First-principles data

* Cs5TaS4Br2 in No. 38: r2SCAN+rVV10 shifted to the HSE06 gap refractive index at 589 nm (along a) 1.89, refractive index at 589 nm (along b) 1.87, refractive index at 589 nm (along c) 1.88